Calculations on a surface O atom (bonded to 3 Al; accepting an H bond from O; 2.9 Å below the adsorbate-free surface's top heavy atom) beside intact adsorbed GaMe3 on amorphous Al2O3 with 7.2 OH groups/nm² (coverage = 0.90/nm2) with r²SCAN+rVV10 (remark: one small patch, and a learned potential made the glass; the surface is metastable, as it has a lower form; a bond of the surface opens) yield a distance from O to its nearest bonded Al neighbour of 1.78 angstrom, a distance from O to its farthest bonded Al neighbor of 1.95 angstrom and a H-bond distance as acceptor, measured to the H on the donor O of 1.61 angstrom.